DFT results

Task: estimate the r2SCAN meta-GGA result for TiMn3Fe3P4 (P-6m2).
Answer: E_form -0.6 eV per atom

Q: What does r²SCAN+rVV10 give for Br1 I3 Rb4 (R-3m, rhombohedral)?
A: The E_form is -1.8 eV per atom.

Task: estimate the HSE06 hybrid DFT result for B2 F2 K1 Li1 O3 (R32, rhombohedral).
Answer: E_form -2.7 eV per atom

Q: What does r²SCAN+rVV10 give for the potassium niobium rhodium phosphide K2NbRhP2 (Ibam, orthorhombic)?
A: The E_form is -0.6 eV per atom.

Task: estimate the r²SCAN+rVV10 result for Al1 Rb1 S4 Si1 (I-4, tetragonal).
Answer: E_form -1.2 eV per atom

Q: What does r²SCAN+U give for the iron scandium oxide FeSc3O6 (R32, rhombohedral)?
A: The E_form is -3.3 eV per atom.

Task: estimate the GGA-PBE result for Ta5W4Os9Rh2 (I4/m).
Answer: E_form -0.1 eV per atom

Task: estimate the GGA-PBE result for shortite Na2Ca2(CO3)3.
Answer: E_form -2.1 eV per atom